DFT results

[r2SCAN+rVV10] one Sn atom on free-standing monolayer 1H-MoTe2 with one Mo vacancy (remark: not checked against measurements; leaving the opening costs more): barrier to cross the sheet from its most stable binding site = 1.93 eV
[HSE06+rVV10 on r2SCAN+rVV10 geometries] one cadmium atom on an unsupported 1H-MoTe2 monolayer with a pair of tellurium vacancies stacked directly above one another in the two faces (remark: not checked against measurements; may not be converged; at its deepest site the atom has taken the place of one Mo, which it pushed off): barrier to cross the sheet from its most stable binding site = 1.16 eV